crystal; symmetry; functional; result
orthorhombic NbMg2BO6; Pnma; r²SCAN; "nearest neighbours (B–O) 1.44 Å; nearest neighbours (Nb–O) 1.82 Å; nearest neighbours (Mg–O) 2.02 Å"
trigonal ScPdKCl6; P312; r2SCAN+rVV10; "nearest neighbours (Sc–Cl) 2.49 Å; nearest neighbours (Pd–Cl) 2.52 Å; nearest neighbours (K–Cl) 3.07 Å"
monoclinic AgPd8Te2; Cm; r²SCAN; "nearest neighbours (Pd–Te) 2.58 Å; nearest neighbours (Pd–Ag) 2.73 Å"
tetragonal CuPd6Ti; P4/mmm; r²SCAN; "nearest neighbours (Pd–Cu) 2.73 Å; nearest neighbours (Pd–Pd) 2.73 Å; nearest neighbours (Ti–Pd) 2.73 Å"
CH3CoNa3O7P2; P21/m; r2SCAN+rVV10; "nearest neighbours (H–O) 0.96 Å; nearest neighbours (H–C) 1.09 Å; nearest neighbours (P–O) 1.53 Å; nearest neighbours (Co–O) 2.00 Å; nearest neighbours (Na–O) 2.22 Å"
tetragonal ZnPtHf2; P4/mmm; r²SCAN; "nearest neighbours (Hf–Pt) 2.85 Å; nearest neighbours (Hf–Zn) 2.86 Å"
trigonal CuNiSrSi; P-3m1; r²SCAN; "nearest neighbours (Cu–Si) 2.37 Å; nearest neighbours (Ni–Si) 2.37 Å; nearest neighbours (Sr–Ni) 2.94 Å"
monoclinic PuAgNaBr5; C2/c; r2SCAN+U; "nearest neighbours (Ag–Br) 2.68 Å; nearest neighbours (Na–Br) 2.85 Å; nearest neighbours (Pu–Br) 2.87 Å"
Sr10CoFe4Mo5O30; P1; r2SCAN+U; "nearest neighbours (Mo–O) 1.89 Å; nearest neighbours (Fe–O) 2.03 Å; nearest neighbours (Co–O) 2.07 Å; nearest neighbours (Sr–O) 2.52 Å"
monoclinic FeSc2GeSi; C2/m; r²SCAN; "nearest neighbours (Fe–Si) 2.29 Å; nearest neighbours (Fe–Ge) 2.48 Å; nearest neighbours (Sc–Si) 2.75 Å; nearest neighbours (Sc–Ge) 2.76 Å"
monoclinic RbMnC3N3; P21/c; r²SCAN; "nearest neighbours (C–N) 1.17 Å; nearest neighbours (Mn–C) 1.93 Å; nearest neighbours (Mn–N) 2.17 Å; nearest neighbours (Rb–N) 3.07 Å"
KCdAu3(CN)6; P312; r²SCAN; "nearest neighbours (C–N) 1.16 Å; nearest neighbours (Au–C) 1.98 Å; nearest neighbours (Cd–N) 2.34 Å; nearest neighbours (K–N) 2.86 Å"
tetragonal Fe5B2As; I4/mcm; r²SCAN; "nearest neighbours (B–B) 1.82 Å; nearest neighbours (Fe–B) 2.13 Å; nearest neighbours (Fe–As) 2.43 Å"
orthorhombic Zn3Ca2; Immm; r²SCAN; "nearest neighbours (Zn–Zn) 2.60 Å; nearest neighbours (Ca–Zn) 3.16 Å"
MgCd3Cl8; R-3m; r2SCAN+rVV10; "nearest neighbours (Mg–Cl) 2.53 Å; nearest neighbours (Cd–Cl) 2.62 Å"
rhombohedral Ir2V3Ta3; R32; r²SCAN; "nearest neighbours (Ta–V) 2.48 Å; nearest neighbours (V–Ir) 2.75 Å"